Calculated properties

* the gas-phase dissociation TiF4(CO)⁻ (in loosely held pieces) → TiF3(CO)⁻ + F: ωB97M-V//ωB97X-D3(BJ) (remark: not checked against measurements) dissociation energy at 0 K 5.37 eV
* gas-phase dissociation ScH(iPr)2⁺ → ScH(iPr)⁺ + iPr: ωB97M-V//ωB97X-D3(BJ) (remark: not checked against measurements) dissociation energy at 0 K 1.25 eV
* gas-phase dissociation CoCp(C4H6)⁺ → Co(C4H6)⁺ + Cp, ligand: butadiene: ωB97M-V//ωB97X-D3(BJ) (remark: not checked against measurements; the double hybrid and the other functionals disagree) dissociation energy at 0 K 3.58 eV
* gas-phase dissociation Pt(MeCp)HMe2⁺ (rearranged) → PtHMe2⁺ + MeCp: ωB97M-V//ωB97X-D3(BJ) (remark: not checked against measurements) dissociation energy at 0 K 3.23 eV
* gas-phase dissociation Ti(OMe)4(NHMe2)⁺ (in loosely held pieces) → Ti(OMe)3(NHMe2) + OCH3⁺ (rearranged): ωB97M-V//ωB97X-D3(BJ) (remark: not checked against measurements; DFT may falsely share the charge between the ion's pieces) dissociation energy at 0 K 3.33 eV
* gas-phase dissociation Co(vtms)(CO)(NO)⁺ (rearranged) → Co(vtms)(NO)⁺ + CO, vtms: vinyltrimethylsilane: ωB97M-V//ωB97X-D3(BJ) (remark: not checked against measurements; far from the other functionals; spin-contaminated; a ground state's spin is unsure) dissociation energy at 0 K 0.81 eV
* gas-phase dissociation ZrF2(NMe2)2⁺ → ZrF2(NMe2) + NMe2⁺ (rearranged): ωB97M-V//ωB97X-D3(BJ) (remark: not checked against measurements) dissociation energy at 0 K 1.84 eV
* the gas-phase dissociation TiCl3(dmae)⁺ (rearranged) → TiCl2(dmae) + Cl⁺, dmae: 2-dimethylaminoethoxo: ωB97M-V//ωB97X-D3(BJ) (remark: not checked against measurements) dissociation energy at 0 K 8.06 eV
* gas-phase dissociation Ru(CO)2(tBu-dad)⁻ → Ru(CO)2 + tBu-dad⁻, tBu-dad: 1,4-di-tert-butyl-1,4-diazabutadiene: ωB97M-V//ωB97X-D3(BJ) (remark: not checked against measurements) dissociation energy at 0 K 4.25 eV
* gas-phase dissociation TiCl3(Me-amd)⁺ → TiCl3 + Me-amd⁺ (rearranged), Me-amd: N,N'-dimethylacetamidinato: ωB97M-V//ωB97X-D3(BJ) (remark: not checked against measurements) dissociation energy at 0 K 3.34 eV
* gas-phase dissociation MgCp(tBu)⁻ → Mg(tBu)⁻ + Cp: ωB97M-V//ωB97X-D3(BJ) (remark: not checked against measurements; the ion is at best metastable) dissociation energy at 0 K 2.53 eV
* gas-phase dissociation ScCl3(PMe3)⁻ → ScCl2(PMe3)⁻ + Cl: ωB97M-V//ωB97X-D3(BJ) (remark: not checked against measurements) dissociation energy at 0 K 5.75 eV